Computed values

scalar-relativistic Hartree-Fock run on S–Rh pair (neutral atoms, isolated), pair energy minus the sum of the isolated-atom energies, lowest state found (remark: not checked against measurements) finished: interaction energy (1.2 Å apart) = 38.87 eV, interaction energy (1.3 Å apart) = 24.12 eV, interaction energy (1.4 Å apart) = 14.87 eV, interaction energy (1.5 Å apart) = 8.969 eV, interaction energy (1.6 Å apart) = 5.193 eV, interaction energy (1.8 Å apart) = 1.290 eV
r²SCAN-D4/SMD//B3LYP-D4 run on Si–N bond cleavage in the silicon nitride cluster model Si(NH2)3-NH2 by F⁻ with NH4⁺ in aqueous solution, explicit solvation by 3 extra waters, 1 molar etchant in preassociated form, associative channel (remark: this method missed its lab check) finished: Gibbs energy of the reactant complex relative to the separated reactants (25 °C) = 10.1 kJ/mol, Gibbs energy of the first transition state relative to the separated reactants (Si-F forms, 25 °C) = 37.0 kJ/mol, Gibbs energy of the first intermediate relative to the separated reactants (adduct, 25 °C) = -17.6 kJ/mol, Gibbs energy of the second intermediate relative to the separated reactants (adduct, 25 °C) = -16.6 kJ/mol, Gibbs energy of the second transition state relative to the separated reactants (Si-N breaks, 25 °C) = -0.4 kJ/mol, Gibbs energy of the product complex relative to the separated reactants (25 °C) = -59.8 kJ/mol
PBEsol run on Ru [P63/mmc], solute Cu on the (0001) surface, unreconstructed, with the A step (close-packed, with a square microfacet), on the vicinal (01-19) surface with terraces 10.5 Å wide on average, between A and B steps in turn, one Cu per 8.1 Å of step, with Cu in place of a top-layer Ru atom at the step's foot finished: height above the unrelaxed step edge = -2.06 Å, offset from the unrelaxed step edge towards the lower terrace = 1.59 Å, shortest Cu-Ru distance = 2.64 Å
rev-vdW-DF2 on r²SCAN+rVV10 geometries run on SiO2 in non-crystalline form, one N2 molecule, diffusion bottleneck of a single cell, in an Si7O7 ring, centered 2.08 Å from the closest atom of the guest-free glass, closest contact d(N–O) = 2.65 Å (remark: not checked against measurements; a learned potential made the glass) finished: barrier to permeation (highest point of the easiest path through the glass, relative to the free gas) = 0.91 eV, barrier to diffusion (highest point of the easiest path through the glass, relative to the lowest site) = 1.14 eV
r²SCAN run on rutile SnO2 [P42/mnm], Ti on Sn's site, neutral finished: distance from Ti to O (the 4 nearest O) = 1.99 Å, stretching force constant between Ti and O (the 4 nearest O) = 3.5 eV/Å², distance from Ti to O (the 5th to 6th nearest O) = 2.00 Å, stretching force constant between Ti and O (the 5th to 6th nearest O) = 2.3 eV/Å²
transition-state theory on HSE06-D3(BJ)//r²SCAN+rVV10 with a CCSD(T) cluster correction run on β-Si3N4(0001) with 6.0 × 10¹⁴ NH2/cm² and 6.0 × 10¹⁴ NH/cm², etch step (*N)2(*NH)SiF + HF(g) → (*N)2SiF2···*NH2 (HF adding across the Si-N back bond (to *NH); biaxially strained by -2%), 1.44 nm² surface cell (remark: r2SCAN+rVV10 missed its lab check on barriers; a lower path may exist) finished: log10 of the rate of crossing the barrier in s⁻¹ (from the gas at 1 Torr, per free site, 25 °C) = -15.2, log10 of the rate of crossing the barrier in s⁻¹ (from the gas at 1 Torr, per free site, 250 °C) = -7.7, log10 of the rate of crossing the barrier in s⁻¹ (from the gas at 1 Torr, per free site, 600 °C) = -3.7, log10 of the rate constant of crossing the barrier in s⁻¹ (from the adsorbed state, 25 °C) = -12.2, log10 of the rate constant of crossing the barrier in s⁻¹ (from the adsorbed state, 250 °C) = -1.9, log10 of the rate constant of crossing the barrier in s⁻¹ (from the adsorbed state, 600 °C) = 3.4
r²SCAN+rVV10 run on ZrO2 (Pca2₁) doped with Sn at 6.25% of the cation sublattice, stress-free, one Zr30Sn2O64 SQS, monodomain, 1 = long axis, 3 = polarization direction with fluorite as the nonpolar reference finished: clamped-ion piezoelectric constant e33 = 0.64 C/m², internal-strain part of the piezoelectric constant e33 = -2.68 C/m², clamped-ion elastic constant C33 = 423 GPa
ωB97M-V//ωB97X-D3(BJ) run on gaseous W(NtBu)2(NMe2)⁻, anion of: bis(tert-butylimido)(dimethylamido)tungsten finished: ground-state spin multiplicity = 1
PBEsol on r²SCAN geometries run on an extra Sb atom in porous organosilicate glass (SiCOH) with two methyl groups to three Si, charge +1, Fermi level at mid-gap, mean over cells' lowest sites (remark: not checked against measurements; the glass is a bond-switching model) finished: solution energy (against bulk Sb) = 2.82 eV, solution energy (against a free Sb atom) = -0.28 eV
B2GP-PLYP-D3(BJ)//ωB97X-D3(BJ) run on reaction GaCl(OH2)(g) + e⁻ → GaCl(g) + H2O⁺(g) + 2e⁻ (remark: not checked against measurements) finished: thermochemical threshold energy at 0 K = 12.76 eV
HSE06 run on polar orthorhombic (Pca21) Hf0.5Zr0.5O2 with Er on 12.5% of the cation sites and compensating vacancies on 3.12% of the O sites, zero stress, one Hf14Zr14Er4O62 special quasirandom structure (SQS) (remark: not checked against measurements; 4f levels left out) finished: calculated band gap (counting any defect levels) = 5.36 eV
r²SCAN+rVV10 run on 7-cation-layer free-standing (110) slab of NaCl-type GaN (Fm-3m), clean surface (remark: not checked against measurements; it may have no barrier to the lower form; only metastable) finished: surface stress along the cell's 2.98 Å edge (positive if tensile) = -5.00 N/m, surface stress perpendicular to the cell's 2.98 Å edge (positive if tensile) = 7.75 N/m, magnitude of the shear surface stress along the cell's 2.98 Å edge = 0.03 N/m